DFT results

Calculations on a sheet of Bi4Te3Se3 (+0.75% biaxial strain in its plane) with HSE06@PBE yield a calculated direct band gap of 1.700 eV. Calculations on Au2Cu2InBi [No. 107] with PBEsol yield a V/N of 18.5 Å3/atom. Calculations on ordered In0.4Ga0.2Al0.4P [No. 160] ((10-10) biaxial strain, ε = +1%) with PBEsol yield a c-axis length of 49.31 Å, a volumetric mass density of 3.739 g/cm^3, a mean NN distance of 2.404 Å, a minimum first-shell distance around P of 2.362 Å, a maximum distance from P to its first-shell neighbors of 2.561 Å and an out-of-plane strain normal to (10-10) of -0.704 %. Calculations on Ir2PtNiSi4 [No. 6] (-3% biaxial strain in (001), no Poisson relaxation) with PBEsol yield a calculated energy band gap of 0.00 eV.